Simulation summary

- clean Mo(110), reaction [O]* + Ru(tmm)(CO)3 → [O]Ru(tmm)(CO)2* + CO (Ru(tmm)(CO)3 = tricarbonyl(trimethylenemethane)ruthenium) at a full inhibitor layer of acetic acid (bound by AcOH → C2H3O* + O* + ½ H2; 3.9 per nm²), less one molecule per cell,, cell footprint 1.54 nm²: r2SCAN+rVV10 (remark: not checked against measurements) reaction energy from the separated reactants to the adsorbed products -1.18 eV, reaction energy to the fully separated products, referenced to the separated reactants 0.54 eV
- surface reaction IrH(PF3)(a) → IrH(a) + PF3(a) over Si-terminated IrSi(011) (axes b < a < c): optB88-vdW//rev-vdW-DF2 (remark: this method puts whole depositions too far uphill) reaction energy for separately adsorbed reactants and products 1.03 eV
- OH-terminated amorphous HfO2 (6.7 OH nm⁻²), reaction O-H* + Hf(MeCp)2Me(OMe) → O-Hf(MeCp)2(OMe)* + CH4 (Hf(MeCp)2Me(OMe) = methoxo(methyl)bis(methylcyclopentadienyl)hafnium) at a full inhibitor layer of butylphosphonic acid (bound by BuPO3H2 + OH* → PC4H10O3* + H2O; 3.3 per nm²), cell footprint 1.19 nm²: r2SCAN+rVV10 (remark: not checked against measurements; a spectator ligand has slipped on or left its metal; one patch of a glass that a learned potential made; the separated products may be too high) reaction energy to the fully separated products, referenced to the separated reactants -0.18 eV
- reaction Co(EtCp)2* → Co(EtCp)* + (EtCp)* on Al/Co-terminated CoAl(110): r2SCAN+rVV10//rev-vdW-DF2 (remark: this method puts whole depositions too far uphill; the energy of spin polarization is rev-vdW-DF2's; the slab's lower magnetic state isn't used) reaction energy for separately adsorbed reactants and products -1.32 eV